Computed values

hydroxylated (101) face of α-cristobalite SiO$_{2}$ with 4.9 OH nm⁻² present as single silanols, band of the O-H stretch of hydrogen-bonded OH bonded to Si (2 modes per cell) at the reacting site before the step Hf-O-H* + TiCl4 → Hf-O-TiCl3* + HCl (earlier: HfCl4 binds at O-H and loses Cl as HCl, then H2O replaces the grafted group's Cl with OH, releasing HCl (three times)), cell covering 1.6 square nanometres by r2SCAN+rVV10 (remark: such values missed their lab check in r2SCAN+rVV10; rough for a hydrogen-bonded group) -> anharmonic vibrational frequency in the Morse approximation 3072 1/cm